Calculated properties

transition-state theory on HSE06-D3(BJ)//r2SCAN+rVV10 run on a-Al2O3 slab with 7.2 surface OH per nm², H2 adsorbed on a full inhibitor layer of butyltrihydroxysilane (bound by Si(nBu)(OH)3 + OH* → SiC4H11O3* + H2O; 3.6 per nm²), supercell area 1.11 nm², p_gas = 10 Pa (remark: r2SCAN+rVV10 missed its lab check on layers' densities and losses; one patch of a glass that a learned potential made; the slab has a lower form) finished: log₁₀ of the equilibrium fractional surface coverage of the undissociated molecule at 250 °C, reactions excluded = -7.6
transition-state theory on optB88-vdW//r2SCAN+rVV10 run on clean Ru(0001), dicobalt hexacarbonyl tert-butylacetylene adsorbed on a full inhibitor layer of aniline (bound by aniline → C6H6N* + ½ H2; 1.9 per nm²), less one molecule per cell,, supercell area 1.57 nm², p_gas = 10 Pa (remark: not checked against measurements; with estimated vibrations) finished: log₁₀ of the equilibrium fractional surface coverage of the undissociated molecule at 250 °C, reactions excluded = 0.0
transition-state theory on r2SCAN+rVV10 run on clean Cu(111), H2O adsorbed on a full inhibitor layer of diethyl sulfide (bound by Et2S → C4H9S* + ½ H2; 2.7 per nm²), supercell area 1.48 nm², p_gas = 10 Pa (remark: this method missed its lab check on layers' densities and losses) finished: log₁₀ of the equilibrium fractional surface coverage of the undissociated molecule at 250 °C, reactions excluded = -7.3
transition-state theory on r2SCAN+rVV10 run on Si0.5Ge0.5(100)-(2×1) with the dangling bond of each dimer atom saturated by one Cl, Si3H8 adsorbed, supercell area 1.22 nm², p_gas = 10 Pa (remark: not checked against measurements; one random arrangement of the alloy) finished: log₁₀ of the equilibrium fractional surface coverage of the undissociated molecule at 250 °C, reactions excluded = -9.8
transition-state theory on ωB97M-V//r2SCAN+rVV10 run on a-HfO2 slab with 6.7 surface OH per nm², tetrakis(dimethylamido)hafnium adsorbed on a full inhibitor layer of 1,2-ethanedithiol (bound by ethanedithiol + OH* → C2H5S2* + H2O; 3.3 per nm²), supercell area 1.19 nm², p_gas = 10 Pa (remark: not checked against measurements; one patch of a glass that a learned potential made; with estimated vibrations) finished: log₁₀ of the equilibrium fractional surface coverage of the undissociated molecule at 250 °C, reactions excluded = -7.3
transition-state theory on r2SCAN+rVV10 run on bare (100) face of TiN, tricarbonyl(trimethylenemethane)ruthenium adsorbed on a full inhibitor layer of phenol (bound by phenol → C6H5O* + ½ H2; 5.6 per nm²), supercell area 1.78 nm², p_gas = 10 Pa (remark: not checked against measurements; with estimated vibrations) finished: log₁₀ of the equilibrium fractional surface coverage of the undissociated molecule at 250 °C, reactions excluded = -10.5
transition-state theory on r2SCAN+rVV10 run on model native oxide of Mo: a-MoO3, 4.1 OH nm⁻², MoO2Cl2 adsorbed on a full inhibitor layer of bis(dimethylamino)dimethylsilane (bound by SiMe2(NMe2)2 + H* → SiC4H12N* + C2H7N; 2.0 per nm²), less one molecule per cell,, supercell area 1.46 nm², p_gas = 10 Pa (remark: not checked against measurements; one patch of a glass that a learned potential made; with estimated vibrations) finished: log₁₀ of the equilibrium fractional surface coverage of the undissociated molecule at 400 °C, reactions excluded = -7.7
transition-state theory on r2SCAN+rVV10 run on bare Co(0001), tetrakis(dimethylamido)hafnium adsorbed on a full inhibitor layer of butanal (bound by butanal → C4H7O* + ½ H2; 6.1 per nm²), 1.47 nm² cell, gas at 10 Pa (remark: not checked against measurements; with estimated vibrations) finished: log₁₀ of the equilibrium fractional surface coverage of the undissociated molecule at 250 °C, reactions excluded = -10.5